Computed values

formula	space group	case	method	remark	result
amorphous In-Ga-Zn oxide (In:Ga:Zn = 1:3:6)	-	Zn atom (bonded to 4 O at 1.93 to 2.06 Å), defect-free, quenched sample 3	LAK on r²SCAN geometries	such values missed their lab check; a learned potential made the glass	electric quadrupole interaction constant C_Q(⁶⁷Zn) 27.5 MHz
monoclinic HfO2	P21/c	Au on Hf's site, charge 0, spin 1/2, about C1 symmetry, nucleus: O with 2 Hf at 2.07 to 2.10 Å and 1 O at 2.36 Å, with the most spin	HSE06 hybrid DFT	this charge is never the stable one	PAW-sphere p spin population of the atom 0.639 electrons
Al(CH3)2 + RuCl4 → Al(CH3)2Cl + RuCl3 reaction with all species adsorbed on Al-terminated RuAl(100)	-	-	harmonic transition-state theory on optB88-vdW//rev-vdW-DF2	the same calculation in rev-vdW-DF2 missed its lab check on barriers	log10 of the site-normalized forward rate constant in s⁻¹ at unit coverages, 200 °C 11.6; log10 of the site-normalized forward rate constant in s⁻¹ at unit coverages, 300 °C 11.7; log10 of the site-normalized forward rate constant in s⁻¹ at unit coverages, 400 °C 11.9
Cu substituting for Al at the metastable form of the coincidence interface of Al-terminated θ-CuAl2(001) with Ta-terminated WC-type TaN(0001)	-	one antisite atom per 1.08 nm², matched at 3:15 surface cells, rotated by 15°, TaN strained by 0.1% and -3.7%	r2SCAN meta-GGA	this method missed its lab check; an idealized interface, with no sites tried inside the TaN; the clean interface may be only metastable; the host has moments that may be an artifact; the conductor would break within itself first; the fracture surfaces are metastable	Rice–Wang change in the work of separation per antisite atom on the CuAl2 fracture surface (negative if embrittling) -0.77 eV; change in the work of separation per unit area, antisite atom on the CuAl2 fracture surface -0.11 J m-2